{"compound": "PdNiF6", "space_group": "R-3", "system": "(11-20) surface, 9.8 Å film", "method": "r²SCAN+rVV10", "IP [eV]": 8.62}
{"compound": "InGa2Sb3 (010)", "space_group": "Cmc2_1", "system": "slab thickness = 11.4 Å", "method": "DFT-LDA", "IP [eV]": 4.55}
{"compound": "ullmannite-type IrBiTe (001)", "system": "slab thickness = 6.5 Å", "method": "r²SCAN+SOC", "IP [eV]": 4.60}
{"compound": "CdSnWO6", "space_group": "P42nm", "system": "(100) surface, 4.8 Å film", "method": "r²SCAN+rVV10", "IP [eV]": 7.65}
{"compound": "RbGaPH (11-20)", "space_group": "P3m1", "system": "slab thickness = 7.9 Å", "method": "HISS", "IP [eV]": 4.11}
{"compound": "Sn2TeSe6", "space_group": "C2/m", "system": "2D sheet, layer count 1", "method": "TASK", "IP [eV]": 5.73}
{"compound": "K3F2Br (010)", "space_group": "Immm", "system": "slab thickness = 13.1 Å", "method": "DFT (PBEsol)", "IP [eV]": 5.07}
{"compound": "KRhSe2 (11-20)", "space_group": "R-3m", "system": "slab thickness = 9.6 Å", "method": "r2SCAN meta-GGA", "IP [eV]": 3.74}
{"compound": "β-PbO2 (001)", "space_group": "P4_2/mnm", "system": "slab thickness = 5.1 Å", "method": "HSE06 hybrid DFT", "IP [eV]": 7.49}
{"compound": "Te (010)", "space_group": "P2_12_12_1", "system": "slab thickness = 17.0 Å", "observed": "Te (P3121): ionisation energy 4.9 eV (photoemission threshold)", "method": "DFT (PBEsol)", "IP [eV]": 4.61}
{"compound": "MgZn2F6 (10-10)", "space_group": "P-31m", "system": "slab thickness = 17.7 Å", "method": "r2SCAN meta-GGA", "IP [eV]": 8.00}
{"compound": "pyrite-type FeTe2 (001)", "system": "slab thickness = 15.4 Å", "method": "HISS", "remark": "doubtful: this k-mesh is coarse for a metal", "IP [eV]": 5.96}
{"compound": "SnGeSiO6 (11-20)", "space_group": "P312", "system": "slab thickness = 7.2 Å", "method": "r²SCAN-L", "remark": "doubtful: the cells may differ in a second way, such as a distortion that only some of them made, so their differences needn't come from the stated change", "IP [eV]": 7.58}
{"compound": "Cs4RuO4", "space_group": "I4/m", "system": "(001) surface, 8.8 Å film", "method": "BEEF-vdW", "remark": "not the ground state", "IP [eV]": 2.18}
{"compound": "Fr2TlRhF6", "space_group": "Fm-3m", "system": "(110) surface, 6.5 Å film", "method": "HSE06 hybrid DFT", "IP [eV]": 5.94}
{"compound": "CsPdBr3", "space_group": "C2/m", "system": "(010) surface, 5.4 Å film", "method": "HSE12+SOC", "IP [eV]": 7.46}
{"compound": "SrSO3 (010)", "space_group": "P2_1/m", "system": "slab thickness = 10.5 Å", "method": "r²SCAN+D4", "IP [eV]": 6.02}
{"compound": "CdAlCl4", "space_group": "P-1", "system": "2D sheet, layer count 1", "method": "HSE06+D3", "IP [eV]": 7.01}
{"compound": "Mg2ZnS2Se (100)", "space_group": "Cmc2_1", "system": "slab thickness = 17.9 Å", "method": "DFT-LDA", "IP [eV]": 6.12}
{"compound": "NaMg2AlSe4 (100)", "space_group": "I-42m", "system": "slab thickness = 15.7 Å", "method": "BLYP+D3", "IP [eV]": 5.08}
{"compound": "PtSiS (100)", "space_group": "Pca2_1", "system": "slab thickness = 8.6 Å", "method": "EV93", "IP [eV]": 4.43}
{"compound": "BaSnNb2O8 (100)", "space_group": "C2/m", "system": "slab thickness = 9.0 Å", "method": "DFT-LDA", "IP [eV]": 5.91}
{"compound": "SrAuAs (11-20)", "space_group": "P-6m2", "system": "slab thickness = 4.4 Å", "method": "DFT (PBEsol)", "IP [eV]": 3.51}
{"compound": "HgTl4S2 (100)", "space_group": "P-1", "system": "slab thickness = 15.5 Å", "method": "DFT (PBEsol)", "IP [eV]": 4.47}
{"compound": "perovskite LuGaO3 (100)", "space_group": "Pnma", "system": "slab thickness = 5.5 Å", "method": "HSE06 hybrid DFT", "IP [eV]": 6.76}
{"compound": "CaZn2Bi2 (10-11)", "space_group": "P-3m1", "system": "slab thickness = 10.4 Å", "method": "DFT (PBEsol)", "IP [eV]": 4.02}
{"compound": "Zn3SSe2 (100)", "space_group": "I-4m2", "system": "slab thickness = 7.8 Å", "method": "HISS+SOC", "IP [eV]": 6.71}
{"compound": "Bi2SeO6 (110)", "space_group": "Ccce", "system": "slab thickness = 5.3 Å", "method": "DFT-LDA", "IP [eV]": 6.70}
{"compound": "MgCd4SeTe4 (010)", "space_group": "Cm", "system": "slab thickness = 6.8 Å", "method": "DFT (PBEsol)", "IP [eV]": 5.42}
{"compound": "W2RuSe4 (010)", "space_group": "P-1", "system": "slab thickness = 13.2 Å", "method": "HSE06 hybrid DFT", "IP [eV]": 5.32}
{"compound": "Pb2CdSTe2 (11-20)", "space_group": "P-3m1", "system": "slab thickness = 10.8 Å", "method": "HSE06 hybrid DFT", "IP [eV]": 5.07}
{"compound": "Rb2ReI6 (111)", "space_group": "Fm-3m", "system": "slab thickness = 13.0 Å", "method": "HSE12", "remark": "not the ground state", "IP [eV]": 6.33}